Calculated properties

According to r2SCAN+rVV10, WMoTe2S2 (Pmn21) has a formation energy of -0.5 eV/atom.
According to r2SCAN+U, K₂Ti₄O₉ (potassium tetratitanate) (C2/m) has a formation energy of -3.1 eV/atom.